Simulation summary

RPBE run on isolated Bi adatom on Ni(100) finished: shortest interatomic distance to Ni at the equilibrium adsorption site (lowest in energy) = 2.65 Å, adsorption height at the most stable site, measured from the clean surface's topmost atom = 1.96 Å, net Bader charge at the lowest-energy adsorption site = 0.23 e, adatom local spin magnetic moment, magnitude, by Hirshfeld analysis at the energetically most favourable site = 0.05 μ_B